Within r2SCAN+rVV10//rev-vdW-DF2, an adlayer of atomic Ir on Ir(211) (1.09 nm² cell) (remark: not checked against measurements; lies above a mixture of thinner and denser layers in rev-vdW-DF2) is found to have a mean energy of formation per adsorbate from Ir(s) at 3.7 per nm² of 0.17 eV, a mean energy of formation per adsorbate from Ir(s) at 9.1 per nm² of 0.10 eV, a mean energy of formation per adsorbate from Ir(s) at 12.8 per nm² of 0.09 eV and a mean energy of formation per adsorbate from Ir(s) at 14.6 per nm² of 0.07 eV.

Within PBEsol (partly with r2SCAN force constants) + T-matrix and Boltzmann transport, Pb on Al's site in wurtzite AlN [P63mc] (charge -1, no free-carrier scattering, averaged over directions) (remark: the same calculation in r2SCAN missed its lab check on dopants that give free carriers; the defect's scattering is probably a little low) is found to have a lattice thermal conductivity at 300 K for a defect concentration of 1 × 10¹⁷ cm⁻³ of 308 W/m-K, a lattice component of the thermal conductivity at 300 K with 1 × 10¹⁸ defects per cm³ of 285 W/m-K, a κ_lat(300 K) at a defect concentration of 1×10¹⁹ cm⁻³ of 212 W/m-K, a phonon thermal conductivity at 300 K and a defect density of 1 × 10²⁰ cm⁻³ of 84.8 W/m-K and a κ_lat(300 K) at a defect concentration of 1×10²¹ cm⁻³ of 19.0 W/m-K.

Within HSE06 on r2SCAN geometries, an O atom (bonded to 3 Ga at 1.84 to 1.97 Å) in amorphous oxide of In and Ga in the atomic ratio 1:5 (defect-free, quenched sample 2) (remark: such values missed their lab check; a learned potential made the glass) is found to have a ¹⁷O quadrupolar coupling constant C_Q of 5.36 MHz.

The reaction Si2H6(g) → SiH3* + SiH3* (dissociative adsorption) at the two atoms of one dimer (bare Ge and bare Ge) on otherwise H-covered Ge(001)-2×1 (2.56 nm² cell) was studied in HSE06-D3(BJ)//r2SCAN+rVV10 with a ωB97M-V cluster correction (remark: not checked against measurements), where its adsorption energy of the reactant before it reacts (negative values mean binding) equals -0.53 eV and its E(product) − E(separated reactants) equals -2.27 eV.

orthorhombic Pca2₁ ZrO₂ ((111) film at -2% biaxial strain, single domain, axis 1 the long one and 3 along the polarization as counted from fluorite) was studied in LDA (remark: not checked against measurements), where its d33,f along the film normal equals -3.14 pm/V.

The reaction PH2C(CH3)3(g) → PHC(CH3)3* + H* (dissociative adsorption) at the two atoms of one dimer (bare Si and bare Si) on otherwise hydrogen-terminated Si(001) 2x1 surface (2.36 nm² cell) was studied in transition-state theory on rev-vdW-DF2//r2SCAN+rVV10 (remark: r2SCAN+rVV10 missed its lab check on barriers), where its log k (base 10, s⁻¹) referenced to the adsorbed state, T = 400 °C equals 9.3, its log k (base 10, s⁻¹) referenced to the adsorbed state, T = 600 °C equals 10.1, its log k (base 10, s⁻¹) referenced to the adsorbed state, T = 800 °C equals 10.7 and its log k (base 10, s⁻¹) referenced to the adsorbed state, T = 1000 °C equals 11.1.

Within optB88-vdW//r2SCAN+rVV10, the reaction O-H* + MoO2Cl2 → O-MoO2Cl* + HCl at a full inhibitor layer of acetic acid (bound by AcOH + OH* → C2H3O2* + H2O; 3.4 per nm²) on amorphous SiO₂ surface with an OH density of 4.1 nm⁻² (1.45 nm² cell) (remark: not checked against measurements; one patch of a glass that a learned potential made; the slab has a lower form) is found to have a transition-state energy relative to the separated reactants of 0.59 eV, an activation barrier relative to the adsorbed state of 1.40 eV, a ΔE_rxn (separated reactants → adsorbed products) of -0.10 eV and an overall energy change of reaction from isolated reactants to isolated products of 0.33 eV.

Within PBEsol, antipolar orthorhombic Hf₀.₅Zr₀.₅O₂ (Pbca) with 6.25 cat.% Y, 6.25 cat.% Gd and charge-compensating oxygen vacancies (3.12% of O sites) (stress-free, one quasi-random Hf14Zr14Y2Gd2O62 cell) (remark: not checked against measurements) is found to have a smallest pseudocubic lattice constant of 5.061 Å, an intermediate-length cell edge in the pseudocubic setting of 5.122 Å and a pseudocubic long-axis length of 5.252 Å.